Calculated properties

Crystal & System & Method & Remark & log10(r/s⁻¹) per free site from the gas at 1 Torr and 100 °C & log10(r/s⁻¹) per free site from the gas at 1 Torr and 200 °C & log10(r/s⁻¹) per free site from the gas at 1 Torr and 300 °C & log10(r/s⁻¹) per free site from the gas at 1 Torr and 400 °C & log10 of the rate constant of crossing the barrier from an intermediate in s⁻¹, 100 °C & log10 of the rate constant of crossing the barrier from an intermediate in s⁻¹, 200 °C \\
\hline
α-cristobalite SiO2(101) with 4.9 single silanols per nm² & reaction In-O-H* + SiCl4 → In-O-SiCl3* + HCl (next cycle's ligand exchange; following O-H* + InMe3 → O-InMe2* + CH4 and then O-InMe2* + H2O → O-InMe(OH)* + CH4 and then O-InMe(OH)* + H2O → O-In(OH)2* + CH4; the grafted In is bonded to one O and one OH of the surface), 1.63 nm² cell & transition-state theory on RPBE//r²SCAN+rVV10 & r2SCAN+rVV10 missed its lab check on barriers; a lower path may exist; other bonds change too; the starting surface has a lower form & -9.0 & -6.9 & -5.6 & -4.6 & -0.7 & 2.1 \\